First-principles data

## Cs2Cd2Se2S (C2/m)
r2SCAN+rVV10 results
effective hole mass parallel to b: 0.56 m0
m_h* (16° from c*): 2.5 m0
m_h* (16° from a): 20 m0